formula; case; theory; remark; segregation energy from a substitutional site in bulk Cu (negative if bound) [eV]
interfacial F in the coincidence cell of Cu(111) on Ta-terminated trigonal Ta₂N(0001); substituting for Cu on the interface plane, one solute atom per 0.72 nm², matched at 13:9 surface cells, rotated by 13.9°, Ta2N strained by -1.2% and -1.2%; DFT-r2SCAN; "not checked against measurements; an idealized interface, with no sites tried inside the Ta2N"; -0.75
Ta at the Σ17 (410) symmetric tilt grain boundary ([001] tilt axis) in fcc Cu; substituting on the most compressed Cu site, one solute atom per 0.79 nm²; DFT-r2SCAN; this method missed its lab check; 0.69